| compound | space group | system | theory | remark | result |
|---|---|---|---|---|---|
| Pt₂AgCu₄ | R3m | (11-20) surface plane, film thickness 6.7 Å | PET-MAD-S 1.6 (machine-learned potential) | - | surface energy σ 1.76 J/m^2 |
| NbOBr2 | P-1 | sheet, 1 layer | MACE-MPA-0+D3(BJ) (machine-learned potential) | doubtful | cleavage energy 0.28 J/m^2 |
| LaYPS | R3m | - | r²SCAN | - | mean atomic volume 24.3 Å3/atom |
| X1-Lu₂SiO₅ | - | Na incorporated on the Lu sublattice (NaLu) (site 2 of 2), on 1 of 8 sublattice sites | r2SCAN+D3(BJ) | - | substitution energy 9.48 eV |
| Cd₂SPo | I-42d | (110) surface plane, film thickness 8.9 Å | HSE06 | - | ionisation energy 5.78 eV |
| Ta₄Nb₄Mo | I4/mmm | - | PBEsol | - | mean atomic volume 17.3 Å3/atom |
| TiW | R3 | Sc incorporated on the Ti sublattice (ScTi) (12-fold site), on 1 of 16 sublattice sites | r²SCAN | - | substitution energy 0.79 eV |
| YRhZn | P-62m | (10-10) surface, 18.3 Å film | HSE06 | - | WF 2.99 eV |
| CsK₂Cl₃ | Immm | (010) surface plane, film thickness 9.8 Å | optPBE-vdW | - | CBM depth below vacuum 1.75 eV |
| WAu₂ | Cmcm | - | MACE-MPA-0 (machine-learned potential) | - | mean atomic volume 16.7 Å3/atom |
| Fe4Pt | I4/m | Ga substituting for Pt, 1 in 5 | HSE06 | - | near-Fermi-level density of states (DOS, window half-width ≈ 0.4 eV) 0.312 states/eV per atom; spin polarization near the Fermi level -31.48 %; cell spin magnetic moment 61.15 μ_B; maximum local spin moment 3.169 μ_B |
| YSc₂O₄ | Cmcm | N incorporated on the O sublattice (NO) (next to 2 Sc and 2 Y), on 1 of 24 sublattice sites | PBEsol | - | substitution energy 2.40 eV |
| TaW3Mo2 | P4/mmm | - | EAM (force field) | - | mean atomic volume 16.1 Å3/atom |
| Ni₇AgAu₄In₄ | P-43m | - | r²SCAN | - | near-Fermi-level density of states (DOS, window half-width ≈ 0.4 eV) 0.579 states/eV per atom |
| HgMnO3 | R-3 | - | PBE0 | - | calculated widest DOS gap near the Fermi level EF 3.366 eV; calculated highest occupied to lowest unoccupied eigenvalue gap 3.366 eV; maximum local spin moment 2.763 μ_B |
| IrRh₃Cu₃ | P6₃/m | (0001) surface plane, film thickness 8.6 Å | PBEsol | - | near-Fermi-level density of states (DOS, window half-width ≈ 0.2 eV) 1.189 states/eV per atom |
| CoGaGe | F-43m | - | WC | doubtful: it includes the strain energy of another functional's geometry | formation energy per atom -0.21 eV atom⁻¹ |
| tetragonal Pt₃Al | P4/mbm | Ta incorporated on the Pt sublattice (TaPt) (site 3 of 3), on 1 of 24 sublattice sites | r2SCAN+D3(BJ) | doubtful: a label or description may not fit the structure that was computed | substitution energy -1.13 eV |
| DyNbO4 | C2/c | (010) surface, 5.5 Å film | mBEEF | - | total magnetic moment per atom 0.83 μB/atom |
| CsRbSrSe₂O₈ | R3m | - | r²SCAN | - | effective mass of electrons 0.52 m_0 |
| ZnOsF₆ | P3 | - | LDA | doubtful: it includes the strain energy of another functional's geometry | formation energy per atom -1.95 eV atom⁻¹ |
| Cd₂ZnSeTe₂ | Cmc2₁ | (010) surface plane, film thickness 3.8 Å | HSE06 | - | mean nearest-neighbour (NN) spacing 2.535 angstrom; slab thickness between the outermost nuclei 2.132 angstrom; shortest interatomic contact 2.387 angstrom |
| CaCu₉Cd₂ | P4/mbm | (100) surface plane, film thickness 12.4 Å | PET-OMat-S (machine-learned potential) | - | surface energy σ 1.28 J/m^2 |
| Au8Ag | I4/mmm | - | r²SCAN | - | formation energy per atom -0.03 eV atom⁻¹ |
| Ag₃Te₂ | P-42₁m | (001) surface plane, film thickness 5.1 Å | PBEsol | - | near-Fermi-level density of states (DOS, window half-width ≈ 0.2 eV) 1.014 states/eV per atom |
| Zr₂Ti₂NbN₅ | R3m | neutral antisite Zr on the Nb sublattice (ZrNb), 40-atom supercell | HSE06 | doubtful: the cells may differ in a second way, such as a distortion that only some of them made, so their differences needn't come from the stated change | near-Fermi-level density of states (DOS, window half-width ≈ 0.4 eV) 0.304 states/eV per atom |
| CsAgSe₄ | P2₁2₁2₁ | (010) surface plane, film thickness 8.9 Å | r²SCAN | doubtful: the cell's symmetry or starting geometry may have kept it from a lower structure | ionisation energy 4.36 eV |
| AlB2 | - | (10-11) film, about 10 Å thick, with Mn for the outermost Al | PBEsol+SOC | - | total magnetic moment per atom 0.41 μB/atom |
| NbW3Se5Te3 | P1 | Cl substituting for Se (site 5 of 5), 1 in 10 | r2SCAN+rVV10 | - | lattice constant a 3.414 angstrom; b lattice parameter 5.919 angstrom; c lattice constant 13.90 angstrom; average distance from the dopant site to its 3 nearest neighbors 2.527 angstrom; relative change in volume per atom -0.665 % |
| MgCd₂Zn₄S₇ | Cm | neutral Cd monovacancy (VCd) (site 1 of 2), 28-atom supercell | PBEsol | doubtful | cell spin magnetic moment 0.476 μ_B; maximum local spin moment 0.071 μ_B |
| NbW2MoTe8 | Pmm2 | Sb substituting for Te (next to 1 Nb and 2 W), 1 in 16 | rev-vdW-DF2 | - | substitution energy 0.97 eV |
| SrCu2Si2 | I4/mmm | (100) surface, 8.3 Å film | r²SCAN | - | surface energy σ 1.17 J/m^2 |